{"formula": "β-Si3N4(10-10) with surface densities of 4.5 nm⁻² NH2 and 4.5 nm⁻² NH, following replacement of 0.8 nm⁻² NH2 with Br", "case": "surface unit cell of 1.32 nm²", "xc": "r2SCAN+rVV10", "Q_Bader (mean) of added Br bound to 1 Si [e]": -0.76, "average Br–Si bond length of added Br bonded to 1 Si [Å]": 2.304}